Calculated properties

tetragonal Mg₂Rh₅ZnP₂ (space group P4/mbm, No. 127) / r2SCAN meta-GGA / mean Bader charge (Mg) 1.65 e / mean Bader charge (Rh) -0.62 e / mean Bader charge (Zn) 0.27 e / mean Bader charge (P) -0.23 e